DFT results

## TlCrCl3 in #9
r²SCAN+U+rVV10 results
formation energy: -1.29 eV/atom

## V5W2Re in #123
r2SCAN meta-GGA results
formation energy: -0.18 eV/atom